Calculated properties

[SevenNet-l3i5 (machine-learned potential)] ZrNb3C4 [I4/mmm] (remark: without LO-TO splitting): highest zone-center phonon frequency = 602 cm-1
[HSEsol] ScY3Ag2 [P4/mmm]: calculated band gap = 0.00 eV
[r2SCAN] Eu2Bi3 [Immm]: bulk modulus = 41 GPa
[HSE06] Li2HgSnSeTe3 [Cm], +1.6% uniaxial strain along [010]: lattice constant a = 8.791 Å, lattice constant b = 9.099 Å, lattice constant c = 7.604 Å, density = 5.287 g/cm³, mean distance to the nearest neighbour = 2.646 Å, shortest distance from Se to its first shell of neighbours = 2.533 Å
[MACE-MPA-0 (machine-learned potential)] RuCd2 [P4/mmm, no. 123], in the RuIn2 lattice: lowest optical phonon at the zone centre (negative if imaginary) = 82.26 cm⁻¹
[PBEsol] Ag2POF5 [Imm2, no. 44]: volume = 16.1 Å³/atom
[AM05] Na2Mg2PSb [P4mm, no. 99]: formation energy = -0.51 eV/atom
[SCAN] AlSnTe3 [P-31m, no. 162]: mean electron effective mass = 0.10 m_e
[PBEsol] CdY2ScN [P4/mmm]: calculated band gap = 0.00 eV
[LDA] Hf2ZrS2Se4 [C2/m, no. 12] (remark: doubtful: it includes the strain energy of another functional's geometry): formation energy = -1.45 eV/atom
[PBEsol+D3] wurtzite AlSb, (0001) biaxial strain, ε = +0.75%: calculated band gap = 0.91 eV; vs experimental value: unstrained AlSb (F-43m): band gap = 1.65 eV (300 K)
[HSE06] Mo4N3 [I4/mmm, no. 139]: lowest optical phonon at the zone centre (negative if imaginary) = -372.6 cm⁻¹
[rev-vdW-DF2] TaNbV2C3 [R3m, no. 160] (remark: doubtful: it includes the strain energy of another functional's geometry): formation energy = -0.51 eV/atom
[WC] Cd3Be3S5Te [P3m1, no. 156] (remark: doubtful: it includes the strain energy of another functional's geometry): formation energy = -0.61 eV/atom
[PBEsol] HfNb3PtIn [P1, no. 1]: density of states within about 0.4 eV of the Fermi level = 0.796 states/eV per atom, shear modulus (Hill average) = 47.00 GPa, Young's modulus (Hill average) = 128.9 GPa, Poisson's ratio (Hill average) = 0.371, longitudinal speed of sound in a polycrystal = 4.400 km/s, transverse speed of sound in a polycrystal = 1.992 km/s
[HSE06] NaZnAsO4 [I-4, no. 82]: calculated band gap = 4.98 eV